{"formula": "alpha-Cd3P2", "sg": "P42/nmc", "xc": "OFR2", "lattice parameter along the a axis [Å]": 8.734, "c [Å]": 12.264, "experimental value": "a = 8.76, c = 12.31 Å (tetragonal)"}
{"formula": "Bi2Mo3O12", "sg": "P21/c", "case": "on the r2SCAN structure", "xc": "r2SCAN with spin-orbit coupling", "calculated bandgap energy [eV]": 2.72, "experimental value": "band gap 2.88 eV"}